DFT results

With LDA, we obtain for the (110) surface plane of TiCoNiCu in P4mm, no. 99 (8.4 Å film) (remark: doubtful: it includes the strain energy of another functional's geometry) a γ$_{surf}$ of 2.23 J m-2.

With LDA, we obtain for the (100) surface of Cu2AlBS4 in I-4 (12.7 Å film) (remark: doubtful: it includes the strain energy of another functional's geometry) a γ$_{surf}$ of 1.25 J m-2.

With PBEsol, we obtain for the (100) surface plane of HfCoSi in P4/nmm, no. 129 (5.5 Å film) a γ$_{surf}$ of 2.73 J m-2.

With r2SCAN, we obtain for the (100) surface plane of Fe$_{4}$Pd$_{4}$Ni in I4/mmm, no. 139 (8.0 Å film) (remark: doubtful: it includes the strain energy of another functional's geometry) a γ$_{surf}$ of 1.87 J m-2.

With SevenNet-l3i5+D3(BJ) (machine-learned potential), we obtain for the (010) surface of Cd3ZnS3Se in Cm (6.1 Å film) a γ$_{surf}$ of 0.50 J m-2.

With r2SCAN, we obtain for the (110) surface plane of MoMn$_{2}$Ga in Fm$\bar{3}$m, no. 225 (4.1 Å film) (remark: doubtful) a γ$_{surf}$ of 1.72 J m-2.

With SOGGA, we obtain for the (100) surface of WTiO4 in P21212 (7.0 Å film) (remark: doubtful: it includes the strain energy of another functional's geometry) a γ$_{surf}$ of 1.41 J m-2.

With r2SCAN, we obtain for the (100) surface plane of Rh$_{3}$GeBi$_{2}$ in Cmc2$_{1}$, no. 36 (11.6 Å film) a γ$_{surf}$ of 0.76 J m-2.

Calculations on the (101) surface plane of Fe$_{5}$PtPd$_{4}$ in P4/mmm, no. 123 (10.6 Å film) with EAM (force field) yield a γ$_{surf}$ of 1.99 J m-2.

With LDA, we obtain for the (010) surface plane of MgHgZnTe$_{3}$ in Cm, no. 8 (8.9 Å film) (remark: doubtful: it includes the strain energy of another functional's geometry) a γ$_{surf}$ of 0.34 J m-2.

Calculations on the (101) surface plane of Ni$_{3}$CuAl$_{2}$ in P4/mmm, no. 123 (8.2 Å film) with r2SCAN yield a γ$_{surf}$ of 2.38 J m-2.

With r2SCAN, we obtain for the (10$\bar{1}$0) surface plane of Y$_{3}$Ni$_{2}$CuAl$_{3}$ in P$\bar{6}$2m, no. 189 (12.1 Å film) a γ$_{surf}$ of 1.61 J m-2.

With PBEsol+D3, we obtain for the (010) surface plane of La$_{2}$OS$_{2}$ in Cmc2$_{1}$, no. 36 (22.9 Å film) (remark: doubtful: it includes the strain energy of another functional's geometry) a γ$_{surf}$ of 1.10 J m-2.

Calculations on the (010) surface plane of WSi$_{2}$C$_{3}$ in Imm2, no. 44 (14.3 Å film) with PBEsol yield a γ$_{surf}$ of 1.47 J m-2.

With r2SCAN, we obtain for the (010) surface plane of La$_{2}$CuSn$_{6}$ in Amm2, no. 38 (8.9 Å film) a γ$_{surf}$ of 0.77 J m-2.

With PBEsol, we obtain for the (110) surface plane of RbLiO in Pnma, no. 62 (9.2 Å film) a γ$_{surf}$ of 0.59 J m-2.

Calculations on the (010) surface plane of BaCaCdAsBi in Cmc2$_{1}$, no. 36 (9.3 Å film) with SCAN+rVV10 (remark: doubtful: it includes the strain energy of another functional's geometry) yield a γ$_{surf}$ of 0.61 J m-2.

With r2SCAN, we obtain for the (11$\bar{2}$0) surface plane of IrRh$_{2}$Pt in R$\bar{3}$m, no. 166 (5.4 Å film) a γ$_{surf}$ of 2.69 J m-2.

Calculations on the (11$\bar{2}$0) surface plane of LiNbO3-type magnesium metastannate (5.3 Å film) with rigid-ion Morse (force field) yield a γ$_{surf}$ of 1.90 J m-2.

Calculations on the (10$\bar{1}$0) surface plane of Cu$_{5}$Al in P$\bar{6}$2m, no. 189 (7.6 Å film) with vdW-DF3-opt2 (remark: doubtful: it includes the strain energy of another functional's geometry) yield a γ$_{surf}$ of 1.86 J m-2.

Calculations on the (11$\bar{2}$0) surface plane of RbLuO$_{2}$ in P6$_{3}$/mmc, no. 194 (5.1 Å film) with HSE06 yield a γ$_{surf}$ of 1.07 J m-2.

With MACE-MPA-0 (machine-learned potential), we obtain for the (101) surface plane of SrNi$_{4}$In$_{2}$ in I4/mcm, no. 140 (8.3 Å film) a γ$_{surf}$ of 1.05 J m-2.

With LDA, we obtain for the (11$\bar{2}$0) surface plane of NaHgF$_{3}$ in R3c, no. 161 (5.9 Å film) (remark: doubtful: it includes the strain energy of another functional's geometry) a γ$_{surf}$ of 0.38 J m-2.

With LDA, we obtain for the (010) surface plane of Ca$_{2}$N$_{2}$S in C2/c, no. 15 (3.9 Å film) (remark: doubtful: it includes the strain energy of another functional's geometry) a γ$_{surf}$ of 0.90 J m-2.

With optPBE-vdW, we obtain for the (11-20) surface of RhNi2Te6 in P-31m (6.7 Å film) (remark: doubtful: it includes the strain energy of another functional's geometry) a γ$_{surf}$ of 0.63 J m-2.

With PBEsol, we obtain for the (0001) surface plane of Au$_{2}$Cu$_{3}$ in R$\bar{3}$m, no. 166 (14.3 Å film) a γ$_{surf}$ of 1.42 J m-2. Measurements on Cu0.6Au0.4 (alloy) find a mean surface energy of 0.93 J/m² (1123 K).

With PBEsol, we obtain for the (100) surface plane of ZrNi$_{2}$Si$_{2}$ in I4/mmm, no. 139 (7.5 Å film) a γ$_{surf}$ of 2.53 J m-2.

Calculations on the (11$\bar{2}$0) surface plane of ordered In$_{0.5}$Ga$_{0.5}$F$_{3}$ in R$\bar{3}$, no. 148 (12.9 Å film) with GAM (remark: doubtful: it includes the strain energy of another functional's geometry) yield a γ$_{surf}$ of 0.71 J m-2.

With PBEsol, we obtain for the (101) surface plane of SrLa$_{3}$Zn$_{2}$ in P4/mmm, no. 123 (7.2 Å film) a γ$_{surf}$ of 0.85 J m-2.

Calculations on the (10-10) surface of RbK2I3 in P-3m1 (13.1 Å film) with vdW-DF3-opt2 (remark: doubtful: it includes the strain energy of another functional's geometry) yield a γ$_{surf}$ of 0.34 J m-2.

Calculations on the (010) surface plane of GaAl$_{2}$PSb$_{2}$ in Cm, no. 8 (4.2 Å film) with PBEsol yield a γ$_{surf}$ of 0.56 J m-2.

With PET-OMat-S (machine-learned potential), we obtain for the (10$\bar{1}$0) surface plane of Ru$_{3}$CuAl$_{2}$ in P$\bar{3}$m1, no. 164 (3.6 Å film) a γ$_{surf}$ of 2.30 J m-2.